First-principles data

Q: What does r2SCAN+rVV10 give for HfI4 adsorbed on bare Cu(111) (coverage 1.14 per nm², intact)?
A: The min. d(Hf–Cu), adsorbate Hf to surface Cu is 2.39 Å, the min. d(I–Cu), adsorbate I to surface Cu is 2.75 Å and the largest-magnitude change in Hf-I bond length on adsorption (signed) is 0.254 Å.